DFT (r2SCAN) predicts that Ac2CN2Se2 (space group C2/m) has a minimum carbon–nitrogen bond distance d_min of 1.23 Å, a minimum actinium–nitrogen bond distance d_min of 2.78 Å and a minimum actinium–selenium bond distance d_min of 3.09 Å.